Computed values

DFT (PBEsol) gives dicalcium germanate (space group Fddd) an enthalpy of formation of -2.6 eV per atom.
rSCAN predicts that RbCdSbBr3Cl3 (space group P1) has a CBM effective mass of 1.12 m_e.